Computed values

[r2SCAN meta-GGA] La₄Pt₉Ga₂₄(112) in C2/m: γ_surf = 1.23 J/m²
[r2SCAN+rVV10] Zr3Se2 in I4/mmm: computed bandgap = 0.00 eV
[r2SCAN meta-GGA] Ti₂CdSb₃ in P4̄m2: E_form = -0.28 eV per atom
[HSE06+D3] W₄(N₂)(N₃Br)(N₃)₂₂ in P1: total magnetic moment per atom = 0.00 Bohr magnetons per atom